We ran optB88-vdW//rev-vdW-DF2 on surface-bound MoO(NH2)Cl on (001)-oriented, Mo/N-terminated beta-phase Mo2N (remark: the same calculation in rev-vdW-DF2 missed its lab check) and found that its formation energy (reference states: Mo(s), HCl(g), NH3(g), H2O(g), H2(g)) is -3.81 eV.

When InGaZnO4 (R3m) with Si on 11.1% of the In sites (1.4×10²¹ cm⁻³) (crystal with Ga and Zn in separate layers, periodic array of neutral dopants, at the undoped r2SCAN lattice, no spin-orbit coupling) is calculated with r2SCAN (remark: the same calculation in HSE06 missed its lab check), the optical bandgap increase with E_F raised rigidly in the undoped host bands to give the same electron count is 1.350 eV, the m*_opt (undoped host, rigid bands, same electron concentration) is 0.467 m0 and the bare plasma energy for the same number of electrons in the rigid bands of the undoped host is 2.01 eV.

We ran r2SCAN on an O atom (bonded to 2 In and 1 Ga; 3.00 Å from the defect) at interstitial H (charge -1; as H on metal; nearest metals Zn at 1.6 Å, Zn at 2.6 Å, Ga at 2.7 Å, Zn at 3.1 Å and In at 3.1 Å) in a-InGaZnO4 (low density, 5.24 g/cc) (remark: not checked against measurements; a learned potential made the glass; usually not the lowest form at this charge; without the cell's charged background, about 0.2 eV higher per unit of positive charge; with the core hole its sign may differ) and found that its O 1s binding energy shift without final-state effects, relative to the O average in the defect-free film is 0.04 eV and its initial-state ΔBE(O 1s) vs. the same atom without the defect is -0.08 eV.

When the etch step CCl4(g) → CCl3 (on 1 Ge) + Cl (on 1 Ge) (CCl4 breaking its C-Cl bond) on bare Ge(100)-p(2×2) buckled-dimer surface (A = 1.28 nm² per surface cell) is calculated with transition-state theory on r²SCAN+rVV10 (remark: not checked against measurements), the log10 of the gas-surface reaction rate per open site in s⁻¹ at 1 Torr and 600 °C, gas phase as the initial state is 4.0, the log10 of the unimolecular rate constant in s⁻¹ at 25 °C, adsorbed state to transition state is 10.3, the log10 of the unimolecular rate constant in s⁻¹ at 250 °C, adsorbed state to transition state is 11.4 and the log10 of the unimolecular rate constant in s⁻¹ at 600 °C, adsorbed state to transition state is 12.0.

We ran r²SCAN on HSE06 geometries on a nearest-neighbor F_{O}–N_{O} pair in monoclinic hafnium dioxide in #14 (charge -1, spin 1/2, on the O site with 4 Hf at a mean 2.20 Å and the O site with 3 Hf at a mean 2.08 Å, about C1 symmetry, nucleus: F with 3 Hf at 2.17 to 2.29 Å, part of the defect, 2.17 Å from the atom with the most spin) (remark: in a test radical the isotropic part was over 25% off the all-electron value) and found that its isotropic part of the fluorine-19 hyperfine coupling is 20.3 MHz and its b(¹⁹F) in A∥ = a + 2b is 6.35 MHz.

When SiF4 on (2×1) Si0.5Ge0.5(100) with the dimer dangling bonds saturated by chlorine, one Cl per dimer atom (molecularly adsorbed at 0.82 per nm²) is calculated with r²SCAN+rVV10 (remark: one random arrangement of the alloy), the deformation energy of the surface is 0.00 eV, the deformation energy of the adsorbate is 0.00 eV, the interaction energy between the deformed adsorbate and the deformed surface is -0.19 eV, the nonlocal dispersion contribution to the adsorption energy is -0.13 eV, the ZPE change on adsorption is 0.01 eV and the ω_max of the adsorbate (harmonic) is 1023 cm^-1.

When the reaction HfCpCl3 → C5H4Cl3Hf* + H* (by C-H scission; HfCpCl3 = trichloro(cyclopentadienyl)hafnium) on bare W(110) (1.13 nm² cell) is calculated with RPBE//r²SCAN+rVV10 (remark: r2SCAN+rVV10 missed its lab check on barriers; a lower path may exist), the TS energy relative to separated reactants is 0.02 eV.

We ran PBEsol on the band of the rock of CH3 bonded to O (16 modes per cell) on α-cristobalite SiO2(101) with 4.9 OCH3 per nm² (1.6 nm² cell) (remark: not checked against measurements; rough, from few k-points) and found that its IR band intensity per simulation cell (sum over both field directions parallel to the surface) is 380 km/mol.

When a shorted capacitor of wurtzite AlN (0001) between NiO2-ended LaNiO3(001) electrodes (8 cation planes thick, cubic perovskite LaNiO3 strained to fit the film, single domain) is calculated with PBEsol with a finer k-mesh on r²SCAN+rVV10 geometries (remark: the same calculation in r2SCAN+rVV10 missed its lab check; an electrode reconstructed; an interface reacted; sensitive to spin; includes any change in the interface's bonding), the change in electron Schottky barrier height on polarization reversal (P away from minus toward the electrode) is -0.15 eV.

We ran HSE06 on r²SCAN geometries on a Zn atom (bonded to 5 O; 2.76 Å from the defect) at interstitial H (charge +1; as a hydroxyl; nearest metals Ga at 2.4 Å, In at 2.5 Å, Zn at 2.8 Å, Ga at 2.9 Å and In at 3.4 Å) in amorphous InGaZnO_x (In/Ga/Zn molar ratio 2/2/1) (remark: such values missed their lab check; a learned potential made the glass) and found that its ⁶⁷Zn quadrupolar coupling constant C_Q is -22.1 MHz.

We ran ωB97M-V//PBE0-D3(BJ) on the gas-phase reaction Ge(OiPr)2 → GeH(OiPr) + Me2CO (remark: not checked against measurements) and found that its ΔrH(298 K) is 155.0 kJ mol⁻¹, its Gibbs free energy change of the reaction at 298 K and 1 bar is 101 kJ mol⁻¹, its Gibbs free energy change of the reaction at 500 K and 1 bar is 63 kJ mol⁻¹ and its Gibbs free energy change of the reaction at 700 K and 1 bar is 24 kJ mol⁻¹.

When V_O with added H near the a-HfO2/a-InGaZn4O7 interface (depth in a-InGaZn4O7 = 6.7 Å, relative to interface 1) is calculated with HISS (remark: one site in one model; a lower structure may be missing; the passivant doesn't stay bonded at the defect; includes a wider rearrangement of the stack; its depth differs with its charge; not checked against measurements), the hydrogen binding energy (positive when bound, relative to the free atom) for E_F at the top of the valence band of amorphous InGaZn4O7 is 5.67 eV and the energy gain on capture of a free H atom (positive if bound), Fermi level at the centre of the a-InGaZn4O7 gap is 3.98 eV.

When interfacial diffusion of O along the Ti-terminated Rh(111)–TiN(111) coincidence boundary (lattices matched 16:13 by surface cells, in-plane rotation 13.9°, TiN lattice strained to fit by -0.4% and -0.4%) is calculated with r2SCAN (remark: this method missed its lab check; an idealized interface), the ΔE_seg (reference: most stable solute site in bulk Rh, negative = segregation favored) is -2.79 eV.

We ran harmonic transition-state theory on rev-vdW-DF2 on the surface reaction Al(CH3CH(CH2)CH3)F2(ads) → AlF2(ads) + CH3CH(CH2)CH3(ads) on IrAl(110), Al/Ir-terminated (remark: this method missed its lab check on barriers; an earlier saddle may be higher; no saddle was found on the path) and found that its lg(k_fwd/s⁻¹) at 200 °C is 10.2, its lg(k_fwd/s⁻¹) at 300 °C is 10.8, its lg(k_fwd/s⁻¹) at 400 °C is 11.2, its log10 of the backward rate constant in site⁻¹ s⁻¹ at 300 °C and unit coverages is 8.5 and its log10 γ at 300 °C, γ = reaction probability per gas-surface collision is 0.0.

When B on C's site at the Si core of the basal 90° Shockley partial in SiC in P63mc (4H polytype, Burgers vector 1/3⟨1-100⟩, line along ⟨11-20⟩, glide plane (0001), core structure: glide set, with the single-period reconstruction, one defect per 12.3 Å of line) is calculated with HSE06 on r²SCAN geometries (remark: not checked against measurements), the stable q (core site, E_F − E_V = E_g/2) is -1 e, the ground-state charge of the defect in bulk material away from the dislocation, E_F at the middle of the band gap is -1 e, the Fermi level above the bulk VBM at which the defect at the core changes between charge states +1 and -1 is 1.54 eV, the Fermi level above the bulk VBM at which the defect in the bulk changes between charge states +1 and 0 is 0.01 eV and the Fermi level above the bulk VBM at which the defect in the bulk changes between charge states 0 and -1 is 0.59 eV.

When Ce_{B} in hexagonal boron nitride is calculated with DD-RSH-CAM (remark: not checked against measurements), the q_max (stable charge states) is 1 e and the q_min (lowest stable charge state) is -2 e.

We ran LAK + Boltzmann transport with a constant mean free path on Mo3BaSe3 in #176 (at the r2SCAN equilibrium geometry) (remark: not checked against measurements) and found that its transverse orbital magnetoresistance Δρ/ρ at Bλ = 100 T nm (averaged over three axes) is 2.1 %, its transverse orbital magnetoresistance Δρ/ρ at Bλ = 1000 T nm (averaged over three axes) is 75 %, its longitudinal Lorentz-force magnetoresistance Δρ/ρ_0 (three-axis mean, B × mean free path = 100 T nm) is 0.84 % and its longitudinal Lorentz-force magnetoresistance Δρ/ρ_0 (three-axis mean, B × mean free path = 1000 T nm) is 24 %.

When rutile TiO2 ((111) film at +1% biaxial strain, space group C2/c, the ideal rutile cell's axes a ≤ b) is calculated with LDA (remark: not checked against measurements; its symmetry isn't settled; undoped rutile TiO2 comes out much too soft), the point-charge polarization with formal ionic charges is 0.0 μC cm⁻².

When the band of the O-H stretch of OH bonded to two Al (the lower in wavenumber of 2 such; one mode per cell) at the reacting site before the step O-H* + SiMe3(NMe2) → O-SiMe3* + HNMe2 on hydroxylated α-Al2O3(0001), with 15.3 bridging OH per nm² (1.4 nm² cell) is calculated with PBEsol (remark: such values missed their lab check in r2SCAN+rVV10), the harmonic frequency ω is 3674 cm^-1.

When Mo_{Ta} in B-tantalum(V) oxide is calculated with r2SCAN (remark: the spin is unsure), the unpaired-electron count n_unp at a net charge of +1 is 0.0, the unpaired-electron count n_unp at a net charge of 0 is 1, the unpaired-electron count n_unp at a net charge of -1 is 2, the unpaired-electron count n_unp at a net charge of -2 is 3, the unpaired-electron count n_unp at a net charge of -3 is 2 and the local magnetic moment on the Mo atom in charge state 0, within its PAW sphere is 0.80 μB.

We ran ωB97M-V//ωB97X-D3(BJ) on gaseous RuOF4 (name: tetrafluorooxoruthenium) (remark: not checked against measurements; unsure, as CCSD(T) disagrees) and found that its IE_v is 12.41 eV.

We ran r²SCAN+rVV10 on MoCl5 adsorbed on a full inhibitor layer of butylphosphonic acid (bound by BuPO3H2 → PC4H10O3* + H*; 3.8 per nm²), less one molecule per cell, on bare C54-TiSi2(001) (1.57 nm² cell) (remark: the adsorbed precursor is ionized, so this holds only at about one per cell; the slab has a lower form) and found that its shortest distance from the molecule's Cl to an inhibitor's H is 1.94 Å, its height of the precursor's Mo relative to the undisturbed layer's topmost non-H atom is -2.3 Å and its total Bader charge of the adsorbed molecule is -0.83 e.

When the H2O/Ru(0001) adsorption system is calculated with r²SCAN+rVV10//rev-vdW-DF2 (remark: the same calculation in rev-vdW-DF2 missed its lab check), the E_ad (negative = bound) is -0.74 eV.

We ran HSE06 + Boltzmann transport with a constant mean free path on Ca2LiSi3 in #58 (geometry optimized at the r²SCAN level, axis convention c < a < b) (remark: the same calculation in r2SCAN missed its lab check; so anisotropic that a polycrystal's value can lie far from the mean; numerically unsure, as it hardly conducts in one direction) and found that its n_H(295 K) from the magnitude of the mean Hall coefficient is 0.600 ×10²² cm⁻³.